Formula; Symmetry; System; Theory; Remark; Electron effective mass m* [mₑ]; experimental value
wurtzite ZnSe; P63mc, No. 186; -1.5% biaxial strain in the (0001) plane; MS2; -; 0.12; unstrained ZnSe (zincblende, F-43m): electron mass = 0.14 m_e (300 K)
SiO2; P213, No. 198; -2.4% uniaxial strain along [110]; PBEsol; -; 0.54; SiO2 (amorphous): electron mass = 0.5 m_e (film, tunnelling effective mass, thermally grown thin oxide, Fowler-Nordheim tunnelling)
SnGe3Si2N8; Pm; -; r²SCAN+rVV10; -; 0.31; -
cubic perovskite YAlO3; Pm-3m; -; r2SCAN; -; 0.47; -
scheelite ThGeO4; -; +0.75% biaxial strain in the (001) plane; PBEsol; -; 0.56; -
InGaN2; P63mc; -; PBEsol; doubtful: the gap is so narrow that the bands may be inverted; 0.07; -
Pb2HfSnO6; P4/mmm, No. 123; -; PBEsol; -; 0.28; -
Zr3Sn3N8; R3, No. 146; -; LDA; -; 0.28; -
ordered In0.5Al0.5N; Pmn21, No. 31; +1.5% biaxial strain in the (001) plane; PBE+D3(BJ); -; 0.17; -
WMoS2Se2; P-6m2, No. 187; -; r2SCAN; -; 0.50; -
Hf2Si3C5; R3m; +1% biaxial strain in the (0001) plane; PBE; -; 0.73; -
rock-salt RbBr; Fm-3m; at 2 GPa; r2SCAN; -; 0.37; -
Al4Te2SeS; Cm, No. 8; -; LDA; -; 0.34; -
W3MoS2Se6; P3m1, No. 156; -1.2% uniaxial strain along [11-20]; PBE+D3(BJ); doubtful; 0.51; -
Sn3GeO8; Immm; +1.5% biaxial strain in the (100) plane; r2SCAN; -; 0.22; -
vacancy-ordered double perovskite K2PtBr6; Fm-3m; -; PBE; -; 0.51; -
ordered Ge0.5Si0.5O2; Fmmm, No. 69; at 4 GPa; PBEsol; -; 0.55; -
Na2In2GeS6; Cc, No. 9; +2.25% uniaxial strain along [100], other dimensions held; LDA; -; 0.26; -
InBiC3N6; R3c, No. 161; -; PBEsol; -; 1.29; -
ordered GaSe0.75S0.25; P3m1, No. 156; +1.2% shear strain between [11-20] and [0001]; r²SCAN+D3(BJ); -; 0.20; -
Li2SiO3; Cmc21, No. 36; -; r2SCAN; -; 0.57; -
KLaHf2O6; Pmm2; -; PBE; doubtful; 0.88; -
GaAl4P5; Imm2; -0.5% uniaxial strain along [010]; r2SCAN; doubtful; 0.33; -
trigonal Te; -; +2% biaxial strain in the (0001) plane, other dimensions held; WC; doubtful: the gap is so narrow that the bands may be inverted; 0.06; unstrained Te (P3121): electron mass = 0.08 m_e (density-of-states)
Ga5P3As2; R3m; +2.4% biaxial strain in the (0001) plane, other dimensions held; PW91; -; 0.04; -
polar orthorhombic ZrO2; -; +1.6% uniaxial strain along [001], other dimensions held; r²SCAN+rVV10; doubtful; 1.89; -
Lu2Si2O7; Fd-3m; +1% uniaxial strain along [110]; PBEsol; doubtful; 1.17; -
ordered Hf0.25Zr0.75S2; P-42m, No. 111; -; PBEsol; -; 0.43; -
Ba2ZrTiO6; Fm-3m, No. 225; -; r2SCAN; -; 0.66; -
β-Cu2HgI4; I-42m, No. 121; +1.2% uniaxial strain along [110]; LDA; doubtful: the gap is so narrow that the bands may be inverted; 0.11; -
Al6PAs2Sb3; Pm; -; RPBE; -; 0.20; -
ordered In0.8Ga0.2P; R3m, No. 160; -; r2SCAN; -; 0.11; -